{"formula": "amorphous In-Ga-Zn oxide (In:Ga:Zn = 1:1:2)", "case": "Zn atom (bonded to 5 O; 3.70 Å from the defect) at an O vacancy holding one H (charge -1; as H on metal; the missing O was bonded to 1 In and 2 Zn; nearest metals Zn at 1.6 Å, Zn at 1.9 Å, In at 2.0 Å, Zn at 3.0 Å and Zn at 3.1 Å)", "xc": "r²SCAN", "remark": "not checked against measurements; a learned potential made the glass; it may ionize in a larger cell; metals trap two of the electrons, and in HSE06 such forms are almost never as stable as charge +1; without the cell's charged background, about 0.2 eV higher per unit of positive charge; with the core hole its sign may differ", "Zn 1s binding energy shift without final-state effects, relative to the Zn average in the defect-free film [eV]": 0.25, "Zn 1s binding energy shift without final-state effects, relative to the same atom in the absence of the defect [eV]": -0.08}
{"formula": "a-InGaZnO4 (low density, 5.24 g/cc)", "case": "Zn atom (neighbours O at 1.80, 1.89 and 2.10 Å; nearest metal Ga at 2.63 Å; 2.49 Å from the defect) at an O vacancy (charge +2; the missing O was bonded to 2 Ga and 2 Zn; nearest metals Zn at 1.8 Å, Zn at 2.5 Å, Ga at 2.5 Å, Ga at 2.6 Å and Zn at 3.5 Å)", "xc": "r²SCAN", "remark": "not checked against measurements; a learned potential made the glass; includes a lasting rearrangement of the glass; without the cell's charged background, about 0.2 eV higher per unit of positive charge; with the core hole its sign may differ", "Zn 1s binding energy shift without final-state effects, relative to the Zn average in the defect-free film [eV]": 1.12, "Zn 1s binding energy shift without final-state effects, relative to the same atom in the absence of the defect [eV]": 1.08}
{"formula": "a-InZnO (In:Zn = 1:1)", "case": "Zn atom (with a share of the trapped electrons; neighbours O at 1.82, 1.87 and 1.90 Å; nearest metal Zn at 2.89 Å; 3.33 Å from the defect) at an O vacancy (charge 0; the missing O was bonded to 3 In and 1 Zn; nearest metals Zn at 1.8 Å, In at 2.0 Å, In at 2.5 Å, In at 2.7 Å and Zn at 2.8 Å)", "xc": "r²SCAN", "remark": "not checked against measurements; a learned potential made the glass; with the core hole its sign may differ", "Zn 1s binding energy shift without final-state effects, relative to the Zn average in the defect-free film [eV]": 0.63, "Zn 1s binding energy shift without final-state effects, relative to the same atom in the absence of the defect [eV]": 0.29}
{"formula": "a-In–Ga–Zn–O with cation ratio In:Ga:Zn = 1:3:6", "case": "Zn atom (bonded to 4 O; 3.48 Å from the defect) at an O vacancy (charge +2; the missing O was bonded to 2 Ga and 1 Zn; nearest metals Ga at 1.8 Å, Zn at 2.0 Å, Ga at 2.7 Å, Zn at 3.0 Å and Zn at 3.5 Å)", "xc": "r²SCAN", "remark": "not checked against measurements; a learned potential made the glass; includes a lasting rearrangement of the glass; without the cell's charged background, about 0.2 eV higher per unit of positive charge; with the core hole its sign may differ", "Zn 1s binding energy shift without final-state effects, relative to the Zn average in the defect-free film [eV]": 0.01, "Zn 1s binding energy shift without final-state effects, relative to the same atom in the absence of the defect [eV]": 0.22}
{"formula": "amorphous In-Ga-Zn oxide (In:Ga:Zn = 2:1:1)", "case": "Zn atom (bonded to 3 O; to 4 O without the defect; 2.99 Å from the defect) at interstitial H (charge +1; as a hydroxyl; nearest metals Zn at 2.3 Å, Ga at 2.4 Å, Zn at 2.9 Å, Zn at 3.0 Å and In at 3.0 Å)", "xc": "r²SCAN", "remark": "not checked against measurements; a learned potential made the glass; the structure isn't a minimum in HSE06; without the cell's charged background, about 0.2 eV higher per unit of positive charge; with the core hole its sign may differ", "Zn 1s binding energy shift without final-state effects, relative to the Zn average in the defect-free film [eV]": 0.58, "Zn 1s binding energy shift without final-state effects, relative to the same atom in the absence of the defect [eV]": 0.51}
{"formula": "a-InZnO (In:Zn = 1:5)", "case": "Zn atom (neighbours O at 1.95, 1.97 and 2.15 Å; H at 1.61 Å; nearest metal Zn at 2.68 Å; 1.61 Å from the defect) at interstitial H (charge -1; as H on metal; nearest metals Zn at 1.6 Å, Zn at 1.7 Å, Zn at 2.7 Å, Zn at 2.8 Å and In at 2.8 Å)", "xc": "r²SCAN", "remark": "not checked against measurements; a learned potential made the glass; usually not the lowest form at this charge; without the cell's charged background, about 0.2 eV higher per unit of positive charge; with the core hole its sign may differ", "Zn 1s binding energy shift without final-state effects, relative to the Zn average in the defect-free film [eV]": 0.49, "Zn 1s binding energy shift without final-state effects, relative to the same atom in the absence of the defect [eV]": 0.16}
{"formula": "a-In–Ga–Zn–O with cation ratio In:Ga:Zn = 10:1:1", "case": "Zn atom (neighbours O at 1.91, 1.93, 1.98 and 2.03 Å; nearest metal In at 3.05 Å; 2.22 Å from the defect) at interstitial H (charge +1; as a hydroxyl; nearest metals Zn at 2.2 Å, In at 2.6 Å, In at 2.7 Å, In at 2.8 Å and In at 2.9 Å)", "xc": "r²SCAN", "remark": "not checked against measurements; a learned potential made the glass; without the cell's charged background, about 0.2 eV higher per unit of positive charge; with the core hole its sign may differ", "Zn 1s binding energy shift without final-state effects, relative to the Zn average in the defect-free film [eV]": 0.11, "Zn 1s binding energy shift without final-state effects, relative to the same atom in the absence of the defect [eV]": 0.60}
{"formula": "a-In–Ga–Zn–O with cation ratio In:Ga:Zn = 1:3:2", "case": "Zn atom (bonded to 4 O; 3.50 Å from the defect) (the higher in shift of 2 such) at an O vacancy holding one H (charge -1; as H on metal; the missing O was bonded to 3 Ga; nearest metals Ga at 1.4 Å, In at 2.1 Å, Zn at 2.4 Å, Ga at 3.3 Å and Ga at 3.4 Å)", "xc": "r²SCAN", "remark": "not checked against measurements; a learned potential made the glass; metals trap two of the electrons, and in HSE06 such forms are almost never as stable as charge +1; without the cell's charged background, about 0.2 eV higher per unit of positive charge; with the core hole its sign may differ", "Zn 1s binding energy shift without final-state effects, relative to the Zn average in the defect-free film [eV]": 0.53, "Zn 1s binding energy shift without final-state effects, relative to the same atom in the absence of the defect [eV]": 0.04}
{"formula": "a-InZnO (In:Zn = 1:3)", "case": "Zn atom (neighbours O at 1.90, 1.93 and 2.11 Å; H at 1.55 Å; nearest metal Zn at 2.55 Å; 1.55 Å from the defect) at an O vacancy holding one H (charge -1; as H on metal; the missing O was bonded to 1 In and 3 Zn; nearest metals Zn at 1.5 Å, Zn at 2.0 Å, Zn at 2.1 Å, In at 2.1 Å and In at 3.5 Å)", "xc": "r²SCAN", "remark": "not checked against measurements; a learned potential made the glass; it may ionize in a larger cell; metals trap two of the electrons, and in HSE06 such forms are almost never as stable as charge +1; without the cell's charged background, about 0.2 eV higher per unit of positive charge; with the core hole its sign may differ", "Zn 1s binding energy shift without final-state effects, relative to the Zn average in the defect-free film [eV]": 0.88, "Zn 1s binding energy shift without final-state effects, relative to the same atom in the absence of the defect [eV]": 0.86}
{"formula": "a-In–Ga–Zn–O with cation ratio In:Ga:Zn = 1:1:4", "case": "Zn atom (bonded to 4 O; 3.59 Å from the defect) at an O vacancy holding one H (charge +1; as H on metal; the missing O was bonded to 4 Zn; nearest metals Zn at 2.1 Å, Zn at 2.3 Å, Zn at 2.4 Å, Zn at 2.6 Å and Zn at 3.3 Å)", "xc": "r²SCAN", "remark": "not checked against measurements; a learned potential made the glass; includes a lasting rearrangement of the glass; without the cell's charged background, about 0.2 eV higher per unit of positive charge; with the core hole its sign may differ", "Zn 1s binding energy shift without final-state effects, relative to the Zn average in the defect-free film [eV]": 0.33, "Zn 1s binding energy shift without final-state effects, relative to the same atom in the absence of the defect [eV]": 0.41}
{"formula": "a-In–Ga–Zn–O with cation ratio In:Ga:Zn = 5:1:6", "case": "Zn atom (bonded to 3 O; to 5 O without the defect; 3.47 Å from the defect) at interstitial H (charge -1; as a hydroxyl; nearest metals Zn at 2.4 Å, Zn at 2.5 Å, In at 2.6 Å, In at 2.6 Å and In at 3.1 Å)", "xc": "r²SCAN", "remark": "not checked against measurements; a learned potential made the glass; it may ionize in a larger cell; metals trap two of the electrons, and in HSE06 such forms are almost never as stable as charge +1; includes a lasting rearrangement of the glass; without the cell's charged background, about 0.2 eV higher per unit of positive charge; with the core hole its sign may differ", "Zn 1s binding energy shift without final-state effects, relative to the Zn average in the defect-free film [eV]": 0.58, "Zn 1s binding energy shift without final-state effects, relative to the same atom in the absence of the defect [eV]": 0.76}
{"formula": "a-In–Ga–Zn–O with cation ratio In:Ga:Zn = 4:2:3", "case": "Zn atom (bonded to 4 O; 2.64 Å from the defect) at interstitial H (charge +1; as a hydroxyl; nearest metals Zn at 2.4 Å, Zn at 2.5 Å, Zn at 2.6 Å, In at 2.8 Å and In at 3.6 Å)", "xc": "r²SCAN", "remark": "not checked against measurements; a learned potential made the glass; includes a lasting rearrangement of the glass; without the cell's charged background, about 0.2 eV higher per unit of positive charge; with the core hole its sign may differ", "Zn 1s binding energy shift without final-state effects, relative to the Zn average in the defect-free film [eV]": -0.37, "Zn 1s binding energy shift without final-state effects, relative to the same atom in the absence of the defect [eV]": -0.12}